[r²SCAN] Sr2GdRuO6 (space group P21/c), (10-1) surface, ending in O over O and O: O surface-atom displacement along the outward normal, referenced to the slab center = -0.34 Å
[r2SCAN+U] Na2UO2(BO3) (space group No. 63), (001) facet, terminated by half a layer of Na, with O beneath: γ_surf = 0.89 J m⁻²
[r2SCAN+rVV10 with HSE06 band edges] Mg3Se2S (space group No. 9), sulfur self-interstitial (S_i) (remark: further charges may be stable): ZPL energy for hole capture by the -2 charge state = 2.79 eV, E_rel (h⁺ capture at q = -2) = 0.73 eV, average vibrational quantum for hole capture by a center of charge -2 = 26 meV, lower limit of the Huang-Rhys parameter for hole capture at q = -2 = 28.3, classical barrier for nonradiative hole capture in charge state -2 = 1.44 eV, PL peak position for radiative hole capture by the -2 charge state = 2.06 eV
[r2SCAN+rVV10 with HSE06 band edges] BiSb3Te6 (space group Cm), interstitial Te, in the growth that favours it most (remark: further charges may be stable): defect formation energy with EF halfway between the VBM and CBM = 2.53 eV